Measurements on CoSi2 (Fm-3m) find a density of 4.94 g/cm³ (cubic, theoretical density) and a = 5.37 Å (CaF2 type). With PBEsol, we obtain for fluorite-type cobalt disilicide a density of 5.098 g/cm³, a mean distance to the nearest neighbour of 2.301 Å, a lattice constant a of 5.313 Å and a mean distance from the Co site to its 8 nearest neighbours of 2.301 Å.